Computed values

Crystal, Space group, Theory, Result
GdAgS2, P41212, r2SCAN, mean Gd spin magnetic moment including the spin polarization it induces 7 μ_B
C9H10F6O5, P21, HSE06, calculated Eg 6.6 eV